DFT results

Ag3AuCd2Ge2S4Se4 [C2] by r2SCAN → theoretical VBM–CBM gap 0.8 eV
CaH₂S₂ [P3̄m1], lattice parameters set to SrH₂S₂ values by HSE06 → theoretical VBM–CBM gap 4.7 eV